Calculated properties

monoclinic HfO2 (P21/c), vacancy of O next to a vacancy of O, charge -1, spin 1/2, on the O site with 4 Hf at a mean 2.20 Å and the O site with 4 Hf at a mean 2.20 Å, about Ci symmetry, nucleus: Hf with 6 O at 2.04 to 2.26 Å, 3.32 Å from the atom with the most spin, mean of 2 alike / DFT-HSE06 (remark: hardly checked against measurements for such a metal; the orbital term is left out, and may be large; the isotropic part lacks core polarization) / ¹⁷⁷Hf HFC principal value A_ii (lowest in magnitude) -7.33 MHz / intermediate-magnitude principal value of the ¹⁷⁷Hf hyperfine tensor -14.5 MHz / largest-magnitude principal value of the ¹⁷⁷Hf hyperfine tensor -17.4 MHz